Simulation summary

According to GGA-PBEsol, Rb2Ga2As2O (space group C2/m) has a volume per atom of 24.0 A^3/atom.
At the HSE06 level, Pd3Cd (space group P63/mmc) shows a volume per atom of 16.0 A^3/atom.
At the PET-MAD-S 1.6 (machine-learned potential) level, Au2Zn3 (space group P-3m1) shows a volume per atom of 17.3 A^3/atom.
According to r²SCAN, AgCuIn2Te2S2 (space group Fmm2) has a volume per atom of 27.1 A^3/atom.